r2SCAN+rVV10 run on parallel-plate capacitor of wurtzite-type Al0.67Sc0.33N(0001) with both Mo(110) plates grounded, 8 cation planes thick, ordered alloy with zigzag chains of the rarer cation, bcc Mo strained to fit the film, abrupt single-domain model, with Ru in place of the metal of the electrode's first plane at its top interface, polarized away from the top interface (remark: not checked against measurements; an electrode reconstructed) finished: shift of the electron Schottky barrier at the upper interface relative to the unmodified interface = 0.53 eV